Simulation summary

With HISS, we obtain for the SrAgTeF (100) surface (space group P4/nmm, no. 129) (10.7 Å film) a calculated band gap of 1.61 eV.
With BEEF-vdW, we obtain for HfTi2C3 (space group I4/mmm, no. 139) a calculated band gap of 0.00 eV.